Simulation summary

DFT-r2SCAN gives the (10-10) face of hexagonal Au5Cu (P-62m) (12.7-Å-thick slab) a DOS within ~0.2 eV of E_F of 0.258 states/eV per atom.

DFT-PBEsol predicts that the (11-20) face of hexagonal ordered Hf0.5Ti0.5N (P63/mmc) (7.7-Å-thick slab) has a DOS within ~0.2 eV of E_F of 0.412 states/eV per atom.

DFT-r2SCAN gives the (110) face of orthorhombic PtNiCu3 (Imm2) (8.4-Å-thick slab) a DOS within ~0.2 eV of E_F of 0.652 states/eV per atom.

DFT-HSE06 predicts that the (001) surface of Au3Ga2Al (Pmmn) (15.7 Å film) has a DOS within ~0.2 eV of E_F of 0.239 states/eV per atom.

HSEsol predicts that the (101) face of tetragonal Ti3Ru2 (P4/mmm) (6.0-Å-thick slab) has a DOS within ~0.2 eV of E_F of 0.535 states/eV per atom.

DFT-r2SCAN gives the (110) face of tetragonal Ti2PdCu2 (P4/nmm) (6.7-Å-thick slab) a DOS within ~0.2 eV of E_F of 0.765 states/eV per atom.

LDA+U predicts that the (100) face of tetragonal TmFe2Si2 (I4/mmm) (3.9-Å-thick slab) (remark: doubtful) has a DOS within ~0.2 eV of E_F of 0.946 states/eV per atom.

r2SCAN+rVV10 gives the (110) face of tetragonal Co2ZnGe (P4/mmm) (4.0-Å-thick slab) a DOS within ~0.2 eV of E_F of 0.694 states/eV per atom, a spin polarization P close to the Fermi level of -35.46 % and a highest spin magnetic moment among all atomic sites of 1.649 Bohr magnetons.

r2SCAN+SOC gives Mg4Pt2GaSi (P-6m2) a DOS within ~0.2 eV of E_F of 0.151 states/eV per atom.

DFT-PBEsol gives the (110) face of tetragonal W5Ir4Ni (P4/mmm) (7.7-Å-thick slab) a DOS within ~0.2 eV of E_F of 0.856 states/eV per atom.

DFT-r2SCAN gives the (001) face of orthorhombic HfTi5Ga6 (Immm) (11.9-Å-thick slab) a DOS within ~0.2 eV of E_F of 0.749 states/eV per atom.

DFT (LDA) gives CrSi (P4/nmm) a DOS within ~0.2 eV of E_F of 0.431 states/eV per atom and a mean Fermi velocity ⟨v_F⟩ of 3.148 10⁵ m/s.

DFT-PBEsol predicts that the (110) face of tetragonal Pt5Al (P4/mmm) (9.8-Å-thick slab) has a DOS within ~0.2 eV of E_F of 1.074 states/eV per atom.

v2-sregTM gives the (100) face of tetragonal Pd2AuIn2 (P4/mbm) (11.1-Å-thick slab) a DOS within ~0.2 eV of E_F of 0.366 states/eV per atom.

vdW-DF-C09 predicts that the (11-20) face of rhombohedral Rh3Cu (R-3m) (13.3-Å-thick slab) has a DOS within ~0.2 eV of E_F of 1.376 states/eV per atom.

DFT-PBEsol gives the (100) surface of CaRhAsF (P4/nmm) (10.0 Å film) a DOS within ~0.2 eV of E_F of 0.227 states/eV per atom.

optB88-vdW predicts that a 2D slab of monoclinic TaSn3SSe7 (Pm) (1 ML) has a DOS within ~0.2 eV of E_F of 0.160 states/eV per atom.

r2SCAN+D3(BJ) predicts that a sheet of VTe4 (P4/nbm) (1 layer) has a DOS within ~0.2 eV of E_F of 0.155 states/eV per atom and a highest spin magnetic moment among all atomic sites of 1.808 Bohr magnetons.

DFT-HSE06 predicts that the (11-20) face of hexagonal SrAuAg (P-6m2) (4.7-Å-thick slab) has a DOS within ~0.2 eV of E_F of 0.388 states/eV per atom.

DFT-HSE06 gives hexagonal ScAuIn (P-62m) a DOS within ~0.2 eV of E_F of 0.191 states/eV per atom.

DFT-PBEsol predicts that the (100) surface of YFe4Ge2 (P42/mnm) (7.1 Å film) has a DOS within ~0.2 eV of E_F of 0.943 states/eV per atom, a spin polarization P close to the Fermi level of -16.65 % and a highest spin magnetic moment among all atomic sites of 1.967 Bohr magnetons.

DFT-PBEsol gives trigonal MgLaCu2Ga2 (P-3m1) a DOS within ~0.2 eV of E_F of 0.605 states/eV per atom, a Hill-averaged shear modulus G_H of 46.80 GPa, a VRH Young's modulus of 118.4 GPa, an elastic stiffness c11 of 163.3 GPa, an elastic stiffness c12 of 61.91 GPa and an elastic stiffness c13 of 45.10 GPa.

DFT-PBEsol predicts that the (010) face of orthorhombic Cu2SnTe3 (Imm2) (12.9-Å-thick slab) has a DOS within ~0.2 eV of E_F of 0.090 states/eV per atom.

DFT (LDA) gives the (100) face of tetragonal Ti5ZnGa2 (I4/mmm) (7.9-Å-thick slab) a DOS within ~0.2 eV of E_F of 1.229 states/eV per atom.